BaCuAgBiSb [P4/nmm] was studied in r2SCAN+rVV10, where its density equals 8.14 g/cm³, its cohesive energy equals 3.49 eV/atom and its states at Fermi level equals 0.31 per eV per atom.
orthorhombic InS$_{3}$Sm [Pmc2$_{1}$, #26] was studied in r2SCAN, where its density equals 5.14 g/cm³ and its energy above competing phases equals 19 meV/atom. When InS3Sm (orthorhombic, Pbam) is measured, the density is 5.04 g/cm³ (X-ray density).
Within r2SCAN, monoclinic Cr$_{3}$Fe$_{3}$Li$_{4}$O$_{16}$Sb$_{2}$ [Cm, #8] is found to have a volume of 10.2 Å³ per atom.
Within r2SCAN+rVV10, the orthorhombic CuSc$_{3}$Si$_{2}$ (101) surface [Pnma, #62] is found to have a work function of 3.02 eV.
rhombohedral Ag$_{6}$BaF$_{12}$ [R$\bar{3}$m, #166] was studied in HSE06, where its calculated least direct gap equals 0.55 eV and its calculated band gap with spin-orbit coupling equals 0.24 eV.
A neutral Tb vacancy in TbPO4 [P21/c] (Tb-rich) was studied in r2SCAN, where its formation energy equals 16.47 eV.
Within r2SCAN, the triclinic Co$_{3}$Ge$_{2}$Si (001) surface [P1, #1] (remark: on the second side of (001), next to Co) is found to have a barrier to splitting adsorbed H2O in r2SCAN of 1.31 eV, a barrier to splitting gaseous H2O in r2SCAN of 0.67 eV and a transition-state energy for splitting H2O in r2SCAN of 0.668 eV.
Within the study of doping limits (r2SCAN+rVV10, against HSE06's band edges), orthorhombic CuSSb [Pnma, #62] is found to have a n-type doping limit below the conduction-band bottom of -0.07 eV and a p-type doping limit above the valence-band top of -0.88 eV.
Within r2SCAN+rVV10, monoclinic In$_{15}$S$_{8}$Se$_{16}$W [Cm, #8] (remark: the magnetic order is undecided) is found to have a magnetic moment of 0.07 μB per atom.
Ti4GeN3 [P63/mmc] was studied in r2SCAN+rVV10, where its density equals 5.76 g/cm³, its energy above competing phases equals 9 meV/atom, its cohesive energy equals 6.45 eV/atom and its states at Fermi level equals 0.44 per eV per atom.
rhombohedral CaGeSe$_{2}$ [R$\bar{3}$m, #166] was studied in r2SCAN+rVV10, where its electrons' least distance to the next band, among the states near their edge equals 0.53 eV, its electron mass in the lightest direction equals 0.20 mₑ, its electron mass in the heaviest direction equals 1.41 mₑ, its distance from the electrons' edge to the other spin's equals 0.00 eV, its electrons' distance to the next band at their edge equals 0.60 eV and its holes' least distance to the next band, among the states near their edge equals 1.01 eV.
Within r2SCAN, a neutral Se vacancy in hexagonal K$_{2}$Mo$_{9}$Se$_{9}$ [P6$_{3}$/m, #176] (Se-rich conditions) is found to have a formation energy of 3.08 eV.
the rhombohedral ordered MgTe$_{0.5}$Se$_{0.5}$ (11$\bar{2}$0) surface [R3m, #160] (atoms: as cut) was studied in HSE06, as a correction to r2SCAN+rVV10, where its ionisation energy by HSE06 equals 5.15 eV and its electron affinity by HSE06 equals 2.41 eV.
the NaCl-type strontium monoxide (100) surface was studied in the study of adsorption in HSE06 (starting from r2SCAN's structures), where its adsorption energy of F by HSE06 equals 0.95 eV.
triclinic Al$_{3}$Ba$_{3}$N$_{5}$ [P$\bar{1}$, #2] was studied in HSE06, where its volume equals 16.1 Å³ per atom.
Within r2SCAN+rVV10, trigonal CdSb$_{4}$Se$_{7}$ [P$\bar{3}$m1, #164] is found to have a volume of 26.4 Å³ per atom.
Ni3Rh2 [Immm] was studied in r2SCAN, where its spin polarisation of the current, negative for the minority spin equals 14 %, its lowest plasma frequency of any direction equals 4.97 eV, its highest plasma frequency of any direction equals 6.97 eV, its resistivity times mean free path equals 6.8 10⁻¹⁶ Ω m², its resistivity times mean free path, along the best axis equals 5.1 10⁻¹⁶ Ω m² and its resistivity times mean free path, along the worst axis equals 9.3 10⁻¹⁶ Ω m².
Within r2SCAN, the (311) surface of C15 HfFe2 [Fd-3m] (remark: on (311), next to Fe and Hf) is found to have an energy of H2O's fragments side by side in r2SCAN of -3.05 eV.
Within r2SCAN, the hexagonal thallium(I) orthoborate (10$\bar{1}$1) surface [P6$_{3}$/m, #176] is found to have an ionization energy of 4.25 eV.
Within r2SCAN, ScTa3N4 [Pm-3m] is found to have a bulk modulus of 323 GPa.
Within r2SCAN, rhombohedral ordered Ba$_{1.75}$Ca$_{0.25}$MnFeO$_{6}$ [R3m, #160] is found to have a magnetic moment of 0.55 μB per atom.
monoclinic AsGeW [C2/m, #12] was studied in r2SCAN, where its mean surface energy of the equilibrium shape equals 1.43 J/m², its share of the equilibrium shape on its main form of face equals 29 %, its flatness of the equilibrium shape equals 1.27, its elongation of the equilibrium shape equals 1.15, its sphericity of the equilibrium shape equals 0.91 and its formation energy of a 5 nm particle equals 0.182 eV per atom.
the monoclinic Rh$_{7}$Sn$_{3}$ (11$\bar{2}$) surface [C2/m, #12] was studied in RPBE (remark: on (11−2), next to Rh), where its barrier to splitting gaseous H2O in RPBE equals 0.83 eV, its barrier to splitting adsorbed H2O in RPBE equals 0.95 eV and its transition-state energy for splitting H2O in RPBE equals 0.833 eV.
The Ga interstitial in orthorhombic C$_{3}$Hf$_{2}$Ta [Pnma, #62] was studied in r2SCAN (remark: with one C atom pushed out of its site, with the framework broken), where its binding energy of one added Ga atom equals -6.94 eV.